Simulation summary

r²SCAN predicts that a-La0.92Zr0.08O1.32N0.147 (remark: a learned potential made the glass) has an ε(0) of 29.4.
r²SCAN gives amorphous Sb40S38Te22 (remark: a learned potential made the glass) an ε(0) of 34.5.
r2SCAN+rVV10 predicts that amorphous 61.3ZrO2·22.7Bi2O3·16TiO2 (remark: a learned potential made the glass) has a density of 6.534 g/cm³, a modulus of elasticity of 87.5 GPa, a mean cationic coordination number ⟨CN⟩ of 5.84, a mean nearest-neighbour bond distance of 2.161 Å and a formation energy of -2.82 eV/atom.
r2SCAN with HSE06's shift gives a-Ge18Se82 (remark: a learned potential made the glass; this method failed a lab check: Tauc gap, between like materials) a computed Tauc band gap of 1.71 eV.
r²SCAN gives amorphous 88.9SiO2·11.1B2O3 (remark: a learned potential made the glass) an ε(0) of 3.72.
r²SCAN predicts that amorphous 88.9SiO2·11.1P2O5 (remark: a learned potential made the glass) has an ε(0) of 3.96.
r2SCAN with HSE06's shift gives amorphous 61.4HfO2·16.3Bi2O3·18.1ZrO2·4.2Ta2O5 (remark: a learned potential made the glass) a computed Tauc band gap of 4.08 eV and a refractive index n at λ = 633 nm of 2.231.
HSE06 predicts that a-Ge11.5As24Sb11Se53.5 (remark: a learned potential made the glass) has a computed electronic gap not counting tail states of 2.07 eV.
r2SCAN+rVV10 gives a-Si0.53Al0.19Mg0.18Zr0.1O1.298N0.285 (remark: a learned potential made the glass) a density of 3.008 g/cm³, a modulus of elasticity of 109 GPa, a mean cationic coordination number ⟨CN⟩ of 4.36, a mean nearest-neighbour bond distance of 1.824 Å and a formation energy of -2.70 eV/atom.
r2SCAN with HSE06's shift gives amorphous Ge25Te55S20 (remark: a learned potential made the glass) a refractive index n at λ = 1550 nm of 3.703.
r2SCAN+rVV10 predicts that amorphous 55Ta2O5·31Bi2O3·14Al2O3 (remark: a learned potential made the glass) has a density of 7.637 g/cm³, a modulus of elasticity of 78.1 GPa, a mean cationic coordination number ⟨CN⟩ of 5.54, a mean nearest-neighbour bond distance of 2.059 Å and a formation energy of -2.64 eV/atom.
r2SCAN with HSE06's shift gives amorphous Ge35S38Te27 (remark: a learned potential made the glass; this method failed a lab check: Tauc gap, between like materials) a computed Tauc band gap of 0.851 eV.